First-principles data

AgAuGa₂Te₄ (No. 1) was studied in PBEsol (remark: doubtful: differences from other cells or methods may come from unequal k-meshes, smearings or other settings), where its max. Γ phonon freq. (computed cell) equals 224.4 1/cm.
Within PET-OMAD-S (machine-learned potential), CsKCu2Cd2S4 (Cmm2) is found to have a max. Γ phonon freq. (computed cell) of 399.7 1/cm.
Within r2SCAN, GeSi₂Sn (No. 8) is found to have a max. Γ phonon freq. (computed cell) of 462.2 1/cm and a formation energy referenced to the Cm phases of SnSi₃ and SnGe₃ of 8.692 meV atom⁻¹.
Within r2SCAN, AuClCs₄I₂ (No. 10) is found to have a max. Γ phonon freq. (computed cell) of 95.38 1/cm.